First-principles data

compound & system & functional & remark & surface stress along the 5.08 Å cell edge (tensile positive) [N/m] & surface stress component perpendicular to the 5.08 Å axis (positive in tension) [N/m] & absolute off-diagonal component of the surface stress tensor, with one axis along the 5.08 Å cell edge [N/m] \\
\hline
freestanding (112)-oriented tetragonal ZrO2 (P42/nmc) thin film with a thickness of 8 cation layers & indices referred to a 3.6 × 3.6 × 5.2 Å cell, 3 O adsorbed as peroxide per 37 Å² surface cell on each side & r²SCAN+rVV10 & not checked against measurements & -1.59 & 2.58 & 0.01 \\